crystal & symmetry & system & theory & remark & result \\
\hline
Ta(NH2)(HI)I3(ads) → Ta(NH2)I3(ads) + HI(ads) on ε-TaN(10-11) (N termination) & - & - & RPBE//rev-vdW-DF2 & further bonds break past the saddle; the top lies below the separated reactants or products & energy barrier for the surface reaction from the adsorbed initial state -0.06 eV \\
amorphous phase of HfO2 & - & reaction Hf-O + H2O → Hf-OH + H-O of one molecule with one Hf-O bond, at one 2.08 Å bond picked for a low transition state, with the attacked Hf bonded to 6 O, and the leaving O to 3 Hf at angles of 106° and 147° to the bond & r²SCAN+rVV10 & a learned potential made the glass; the attacked bond doesn't fully break & calculated Eg(Γ) at the transition state 4.59 eV; calculated Eg (supercell, Γ, product state) 4.58 eV \\
ordered In0.125Al0.875N & Cm & Be atom occupying an In lattice site, an ordered alloy & DD-RSH-CAM & a lower state may be missing; this method missed its lab check on levels & full width at half maximum of the emission band at 300 K for electron capture at charge 0 0.72 eV \\
Si3N4/Si(001) & - & Si vacancy with added 2 H (charge 0; 4.3 Å into the Si from the interface; nearest its centre are H at 0.9 Å, H at 0.9 Å and Si at 2.3 Å) in a stack & PBEsol on HSE06 geometries & atoms' shifts narrowly missed their lab check; one small model of the interface & mean defect-induced chemical shift of the silicon 2p binding energy (initial state, 2 atoms, lower-valued of 2 environments at 3.9 Å from the defect centre) -0.10 eV; defect-induced Si 2p XPS binding energy shift in the initial-state approximation for the one atom of the higher-valued of 2 types located 3.9 Å from the center of the defect 0.20 eV; defect-induced initial-state Si 2p binding-energy shift averaged over 2 atoms 4.1 Å from the defect center -0.10 eV; initial-state Si 2p binding energy shift due to the defect, for a single atom 4.2 Å from the defect centre -0.04 eV; initial-state Si 2p core-electron binding energy shift (ΔCEBE) induced by the defect on one atom lying 4.3 Å from its centre, the lower in value of 2 classes at that radius -0.10 eV; defect-induced initial-state Si 2p binding-energy shift averaged over 2 atoms 4.3 Å from the defect center (higher-valued of 2 site types at that distance) 0.08 eV \\
NiAl & Pm-3m & free-standing 0.81 nm thick (110) film, 4 atomic layers & r2SCAN & not checked against measurements & energy per atom relative to the bulk crystal at 0 K 0.322 eV per atom; energy relative to bulk, normalised to the nominal surface area (T = 0 K) 1.78 J/m2 \\
W & Im-3m & randomly placed interstitial H atoms, 6.0 per 100 lattice sites & LDA on PBEsol geometries & - & N(EF) 0.52 states/(eV atom) \\
gas-phase ion-pair dissociation e⁻ + CH2FCHF2 → CHF2CHF⁺ + H⁻ + e⁻ & - & parent molecule: 1,1,2-trifluoroethane & CCSD(T)//ωB97X-D3(BJ) & not checked against measurements & thermochemical threshold at 0 K 12.85 eV \\
aqueous-phase oxidation of the Ge-H bond in the GeH(GeH3)2-H cluster model of Ge by the HO2⁻ anion & - & 6 further explicit waters, etchant at 1 mol/L, one-step oxidation & ωB97M-V/SMD//B3LYP-D4 & this method missed its lab check & reactant complex (RC) electronic energy relative to infinitely separated reactants -26.0 kJ/mol; electronic energy of the product complex relative to the isolated reactants -397.1 kJ/mol \\
pair of neutral Cu and Nb atoms in vacuum & - & lowest electronic state found, classical scattering by the repulsive part of the potential, by centre-of-mass energy & scalar-relativistic ωB97M-V & not checked against measurements & MTCS at 100 eV 3.84 Å²; MTCS at 300 eV 2.43 Å²; MTCS at 1000 eV 1.38 Å²; MTCS at 3000 eV 0.742 Å² \\
Ga2O3 (amorphous) & - & Ga atom (bonded to 4 O; to 5 O without the defect; 3.67 Å from the defect) at an O vacancy holding one H (charge +1; as H on metal; the missing O was bonded to 3 Ga; nearest metals Ga at 1.7 Å, Ga at 1.9 Å, Ga at 2.1 Å, Ga at 3.3 Å and Ga at 3.4 Å) & r2SCAN & not checked against measurements; a learned potential made the glass; without the cell's charged background, about 0.2 eV higher per unit of positive charge; with the core hole its sign may differ & initial-state ΔBE(Ga 1s) vs. the Ga mean in the defect-free film 0.21 eV; initial-state Ga 1s core-level binding energy shift relative to the same atom in the defect-free structure 0.44 eV \\
scission of surface-bound Mo(C6H6)2 into surface-bound Mo(C6H6) and C6H6 on Mo(110) predosed with H to 11.4 atoms/nm² & - & 1.75 nm² cell & RPBE//rev-vdW-DF2 & the clean surface's value is doubtful; DFT didn't follow the whole path; it binds differently on the clean surface & change in transition-state energy from the clean surface, with both energies relative to the gas 1.62 eV \\
single K atom on free-standing monolayer 1H-MoS2 with a single Mo vacancy & - & at the transition state for passing through & r²SCAN+rVV10 & - & out-of-plane distance from the centre plane of the sheet 1.60 Å; Bader partial charge of potassium 0.76 e; Hirshfeld spin population of K, N↑ − N↓ 0.01 μ_B; total magnetization 1 μ_B; shortest K-S distance 2.62 Å; shortest K-Mo distance 3.69 Å \\
zinc-blende GaAs & F-43m & Cu on Ga's site next to O on As's site, in its lowest form at each charge & r2SCAN & - & Ω_rel at q = 0 -20.2 Å3; lower bound over defect orientations of the formation energy change per unit tensile biaxial strain in the (001) plane, defect charge 0 71 meV/%; maximum dE_f/dε over defect orientations for biaxial tensile strain in the (001) plane, charge state 0 121 meV/%; dE_f/dε for uniaxial stress ∥ [110] (ε > 0 in tension, q = 0, min. over orientations) 11 meV/%; strain sensitivity of the defect formation energy under [110] uniaxial tensile stress, signed maximum over orientations (q = 0) 108 meV/% \\
the aqueous cleavage of the Al-N bond of Al(OH)2(H2O)-NHAl(OH)2(H2O) (a cluster model of AlN) by water (helped by NH3) & - & 3 further explicit waters, etchant at 1 mol/L, hydrolysis & r²SCAN-D4/SMD//B3LYP-D4 & this method missed its lab check; includes the metal's uptake of water; the metal may hold too few waters; forms with a further bridge, which can be much lower, were left out & free energy of the pre-reaction complex with respect to the isolated reactants at 25 °C -31.4 kJ/mol; Gibbs energy of the transition state relative to the separated reactants (Al-N breaks and H transfer, 25 °C) 15.4 kJ/mol; ΔG(separated reactants → product complex) at 25 °C -71.8 kJ/mol \\
one H substituting for O in amorphous InGaZnO4 & - & charge -1, with H bonded to Zn at 1.58 Å, Zn at 1.90 Å, and 2.32 Å from the nearest O & r2SCAN & a learned potential made the glass; this method's wavenumbers just missed their lab check & highest harmonic vibrational frequency of H 1769 cm^-1; Bader net charge on hydrogen -0.44 e \\
CH2NH* → CH2* + NH* on Al/Co-terminated CoAl(110) & - & - & harmonic transition-state theory on rev-vdW-DF2 & this method missed its lab check on barriers & log10 of the forward rate constant in s⁻¹ at 200 °C 2.4; log10 of the forward rate constant in s⁻¹ at 300 °C 4.3; log10 of the forward rate constant in s⁻¹ at 400 °C 5.7; lg(k_rev/s⁻¹) at 300 °C, site-normalised, unit coverages 1.6; log10 of the reactive sticking probability at 300 °C 0.0 \\